First-principles data

Within MS-B86bl, hexagonal NbB$_2$ (+2.4% shear strain between [11-20] and [0001]) is found to have a N(E) within ~0.2 eV of E$_F$ of 0.337 states/eV per atom, a mean carrier speed at the Fermi energy of 8.356 10⁵ m/s, a total energy per atom referenced to zero strain of 3.911 meV per atom and a shear stress of 5.574 GPa.

Ba3Ca in P-6m2 was studied in HSE06, where its N(E) within ~0.2 eV of E$_F$ equals 1.208 states/eV per atom.

Hf2 O8 Si1 Ti1 in I$\bar{4}$m2 (at 3 GPa) was studied in WC, where its computed E$_g$ equals 3.76 eV.

Al1 Ga3 P2 Sb2 in C2 was studied in HSE06, where its ΔE$_f$ equals -0.38 eV atom⁻¹.